Calculated properties

formula & case & functional & remark & ¹⁷O QCC (C_Q) [MHz] \\
\hline
amorphous InGaZnO4 (cooled at 270 K/ps) & O atom (bonded to 1 In, 2 Ga and 1 Zn; 3.71 Å from the defect) at interstitial H (charge -1; as H on metal; nearest metals Ga at 1.7 Å, In at 2.0 Å, In at 2.7 Å, Ga at 3.1 Å and Ga at 3.1 Å) & LAK on r2SCAN geometries & such values missed their lab check; a learned potential made the glass; usually not the lowest form at this charge & -2.52 \\
In-Ga-Zn oxide (amorphous, 4:2:3 metal atomic ratio) & O atom (bonded to 1 In, 1 Ga and 1 Zn; 3.83 Å from the defect) at an O vacancy holding one H (charge -1; as H on metal; the missing O was bonded to 2 In and 2 Zn; nearest metals Zn at 1.8 Å, Zn at 1.9 Å, In at 2.1 Å, In at 2.5 Å and Zn at 3.6 Å) & HSE06 on r2SCAN geometries & such values missed their lab check; a learned potential made the glass; it may ionize in a larger cell; metals trap two of the electrons, and in HSE06 such forms are almost never as stable as charge +1; the sign means little, as η is near 1 & 4.59 \\